CuGaSnTe4 in I-4, temperature: 600, bands: hse06, carriers: electrons, doping: 19 | phonons at Γ and the response to a field (r2SCAN) | total (electronic + ionic) dielectric constant passed to AMSET 14.3 | polar phonon effective energy ħω_eff 20 meV
Na<sub>4</sub>InGa<sub>3</sub>Bi<sub>2</sub>Sb<sub>14</sub> in Pm, temperature: 600, bands: hse06, carriers: electrons, doping: 19 | phonons at Γ and the response to a field (r2SCAN+rVV10) | total (electronic + ionic) dielectric constant passed to AMSET 19.6 | polar phonon effective energy ħω_eff 13 meV
Pb<sub>2</sub>HfSe<sub>4</sub> in Pbam, temperature: 900, bands: hse06, carriers: electrons, doping: 19 | phonons at Γ and the response to a field (r2SCAN+rVV10) | total (electronic + ionic) dielectric constant passed to AMSET 36.1 | polar phonon effective energy ħω_eff 18 meV
BaCu<sub>2</sub>SiTe<sub>4</sub> in P3<sub>1</sub>21, temperature: 600, bands: hse06, carriers: electrons, doping: 19 | phonons at Γ and the response to a field (r2SCAN+rVV10) | total (electronic + ionic) dielectric constant passed to AMSET 11.8 | polar phonon effective energy ħω_eff 16 meV
BiRuTe in P2<sub>1</sub>/c, temperature: 600, bands: hse06, carriers: holes, doping: 19 | phonons at Γ and the response to a field (r2SCAN) | total (electronic + ionic) dielectric constant passed to AMSET 37.3 | polar phonon effective energy ħω_eff 25 meV
Na2SrCaHg2Bi2 in I-42d, temperature: 300, bands: hse06, carriers: holes, doping: 19 | phonons at Γ and the response to a field (r2SCAN+rVV10) | total (electronic + ionic) dielectric constant passed to AMSET 36.8 | polar phonon effective energy ħω_eff 12 meV
BiInTe in Pnma, temperature: 600, bands: hse06, carriers: electrons, doping: 19 | phonons at Γ and the response to a field (r2SCAN+rVV10) | total (electronic + ionic) dielectric constant passed to AMSET 16.9 | polar phonon effective energy ħω_eff 16 meV
Bi<sub>4</sub>Te<sub>3</sub>S<sub>3</sub> in R3m | phonons at Γ and the response to a field (r2SCAN+rVV10) | total (electronic + ionic) dielectric constant passed to AMSET 64.7 | polar phonon effective energy ħω_eff 24 meV
SrPb4Se5 in P4/mmm | phonons at Γ and the response to a field (r2SCAN+rVV10) | total (electronic + ionic) dielectric constant passed to AMSET 144.3 | polar phonon effective energy ħω_eff 18 meV
AuAlTe<sub>2</sub> in I-42d, temperature: 600, bands: hse06, carriers: electrons, doping: 19 | phonons at Γ and the response to a field (r2SCAN+rVV10) | total (electronic + ionic) dielectric constant passed to AMSET 13.7 | polar phonon effective energy ħω_eff 12 meV
Cd<sub>2</sub>Ge<sub>2</sub>As<sub>3</sub>P in C2 | phonons at Γ and the response to a field (r2SCAN+rVV10) | total (electronic + ionic) dielectric constant passed to AMSET 15.6 | polar phonon effective energy ħω_eff 28 meV
Au<sub>2</sub>InAlTe<sub>4</sub> in I222, temperature: 600, bands: hse06, carriers: holes, doping: 19 | phonons at Γ and the response to a field (r2SCAN) | total (electronic + ionic) dielectric constant passed to AMSET 9.5 | polar phonon effective energy ħω_eff 21 meV
Ag<sub>2</sub>BeGeTe<sub>4</sub> in I-4, temperature: 300, bands: hse06, carriers: electrons, doping: 19 | phonons at Γ and the response to a field (r2SCAN+rVV10) | total (electronic + ionic) dielectric constant passed to AMSET 13.0 | polar phonon effective energy ħω_eff 20 meV
Ba<sub>2</sub>ZnN<sub>2</sub> in I4/mmm | phonons at Γ and the response to a field (r2SCAN) | total (electronic + ionic) dielectric constant passed to AMSET 28.6 | polar phonon effective energy ħω_eff 35 meV
GeSbTe in P3m1, temperature: 900, bands: hse06, carriers: electrons, doping: 19 | phonons at Γ and the response to a field (r2SCAN+rVV10) | total (electronic + ionic) dielectric constant passed to AMSET 66.4 | polar phonon effective energy ħω_eff 16 meV
Cu<sub>2</sub>SiTe<sub>3</sub> in Cc, temperature: 900, bands: hse06, carriers: electrons, doping: 19 | phonons at Γ and the response to a field (r2SCAN) | total (electronic + ionic) dielectric constant passed to AMSET 15.9 | polar phonon effective energy ħω_eff 27 meV
Mg<sub>3</sub>HgCd<sub>2</sub>Sb<sub>12</sub> in C2, temperature: 600, bands: hse06, carriers: holes, doping: 19 | phonons at Γ and the response to a field (r2SCAN+rVV10) | total (electronic + ionic) dielectric constant passed to AMSET 23.2 | polar phonon effective energy ħω_eff 9 meV
LaPtSb in F-43m, temperature: 900, bands: hse06, carriers: holes, doping: 19 | phonons at Γ and the response to a field (r2SCAN) | total (electronic + ionic) dielectric constant passed to AMSET 21.2 | polar phonon effective energy ħω_eff 15 meV
Zn<sub>3</sub>Sb<sub>2</sub>Se<sub>6</sub> in I-43m, temperature: 900, bands: hse06, carriers: electrons, doping: 19 | phonons at Γ and the response to a field (r2SCAN) | total (electronic + ionic) dielectric constant passed to AMSET 8.7 | polar phonon effective energy ħω_eff 25 meV
NaYSnTe<sub>3</sub> in Imm2, temperature: 600, bands: hse06, carriers: holes, doping: 19 | phonons at Γ and the response to a field (r2SCAN+rVV10) | total (electronic + ionic) dielectric constant passed to AMSET 35.5 | polar phonon effective energy ħω_eff 18 meV
BaLaThCu3Bi4 in Cc, temperature: 300, bands: hse06, carriers: holes, doping: 19 | phonons at Γ and the response to a field (r2SCAN+rVV10) | total (electronic + ionic) dielectric constant passed to AMSET 32.2 | polar phonon effective energy ħω_eff 13 meV
CsCuO2 in Cmcm, temperature: 600, bands: hse06, carriers: holes, doping: 19 | phonons at Γ and the response to a field (r2SCAN+U) | total (electronic + ionic) dielectric constant passed to AMSET 6.9 | polar phonon effective energy ħω_eff 20 meV
MgCdTe4 in R-3, temperature: 900, bands: hse06, carriers: electrons, doping: 19 | phonons at Γ and the response to a field (r2SCAN+rVV10) | total (electronic + ionic) dielectric constant passed to AMSET 16.5 | polar phonon effective energy ħω_eff 17 meV
Ra2SiSb4 in I-42d, temperature: 300, bands: hse06, carriers: electrons, doping: 19 | phonons at Γ and the response to a field (r2SCAN) | total (electronic + ionic) dielectric constant passed to AMSET 19.4 | polar phonon effective energy ħω_eff 10 meV